Iron replacing iridium in Al₃Ir in No. 136 (1 in 8) was studied in HSE, where its theoretical occupied-unoccupied gap equals 0.000 eV.
Phosphorus replacing selenium in chalcopyrite AISe in No. 122 (1 in 20) was studied in DFT-LDA, where its theoretical occupied-unoccupied gap equals 0.000 eV.
A neutral tin-on-sulfur antisite defect (next to 1 Cu, 1 In and 2 Sn) in Sn₂In₂CuAgS₈ in No. 44 (28-atom cell) was studied in SCAN+rVV10, where its theoretical occupied-unoccupied gap equals 0.000 eV.
Within rVV10, a neutral missing selenium atom (site 3 of 3) in Ga₂In₄Te₃Se₃ in No. 156 (36-atom cell) is found to have a theoretical occupied-unoccupied gap of 0.115 eV.
Within HSE, Se substituting for N in MgMoN2 in P63/mmc (1 in 16) is found to have a theoretical occupied-unoccupied gap of 0.000 eV.
Ga substituting for Ge (site 3 of 3) in K2Cu3Ge5O14 in P-1 (1 in 5) was studied in HSE, where its theoretical occupied-unoccupied gap equals 1.221 eV, its net magnetic moment of the simulation cell (spin only) equals 2 μB and its maximum atom-resolved spin moment equals 0.749 μB.
Within rev-vdW-DF2, a neutral indium-on-aluminum antisite defect (next to 4 Sb) in AlIn₂PSb₂ in No. 156 (48-atom cell) is found to have a theoretical occupied-unoccupied gap of 0.000 eV.
Within HSE, In substituting for Ti in Rb2Cu2TiS4 in P42/mcm (1 in 4) is found to have a theoretical occupied-unoccupied gap of 0.000 eV and a maximum atom-resolved spin moment of 0.094 μB.
Indium replacing lead (site 2 of 4) in Cd₂Pb₄Se₃Te₃ in No. 8 (1 in 12) was studied in DFT-LDA, where its theoretical occupied-unoccupied gap equals 0.000 eV.
Te substituting for As (site 1 of 3) in In5Ga3As3Sb5 in Cm (1 in 6) was studied in r2SCAN+D3(BJ)-ATM, where its theoretical occupied-unoccupied gap equals 0.000 eV.
In₄P₂AsSb in No. 156 was studied in MS0, where its theoretical occupied-unoccupied gap equals 0.000 eV.
Within HISS, a neutral H interstitial in LiLa2RuO6 in P21/c (40-atom cell) (remark: not the ground state) is found to have a theoretical occupied-unoccupied gap of 1.998 eV, a net magnetic moment of the simulation cell (spin only) of 11 μB and a maximum atom-resolved spin moment of 1.940 μB.